Calculated properties

zinc-blende ZnS in F-43m, interstitial As by DD-RSH-CAM (remark: the guest may have taken a host atom's site) → nearest-neighbor As-S distance (charge state +3) 2.25 Å, nearest-neighbor As-S distance (charge state +2) 2.26 Å